First-principles data

When the HOB(OH)B(O)OH⁻ + H dissociation channel of electron attachment to an isolated B2(OH)4 molecule (parent molecule: tetrahydroxydiboron) is calculated with ωB97M-V//ωB97X-D3(BJ) (remark: not checked against measurements), the thermochemical threshold energy at 0 K is 1.59 eV.
When the aqueous conversion of [Hf(HO2)(OH)(H2O)5]²⁺ (distorted dodecahedral, singlet, ligand bound by 1 O and 1 OH, protonated at coordinated O) to [Hf(HO2)(OH)(H2O)4]²⁺ (pentagonal bipyramidal, singlet, ligand bound by 1 O and 1 OH, protonated at coordinated O) (balanced by liquid water; ligand, in any protonation state: peroxide) is calculated with PBE0-D3(BJ)/SMD//B3LYP-D4 with no outer waters (remark: not checked against measurements), the standard Gibbs energy change at 25 °C is -2.6 kJ/mol.